Calculated properties

| Crystal | Space group | Case | Functional | Remark | Result |
|---|---|---|---|---|---|
| PbCd4Se5 | Imm2 | Al substituting for Cd (site 2 of 2), 25% Al | LDA | - | unit-cell parameter a 4.109 angstrom; b-axis lattice constant 22.91 angstrom; unit-cell parameter c 5.780 angstrom; average bond length at the dopant site (4 nearest neighbors) 2.418 angstrom; atomic volume change ΔΩ/Ω_0 -6.830 % |
| SnSSe | - | ultrathin sheet | HSE06 | doubtful | E_vac − E_CBM 5.13 eV |
| Hf3Ge2 | P4/mbm, no. 127 | neutral N interstitial, supercell of 30 atoms | r2SCAN+D3(BJ)-ATM | - | DOS within ~0.4 eV of E_F 0.449 states/eV per atom |
| Ba2SrTi3O9 | Amm2 | N substituting for O (site 3 of 5), 11.1% N | rSCAN | - | cell spin magnetic moment 1 μ_B; maximum local spin moment 0.554 μ_B |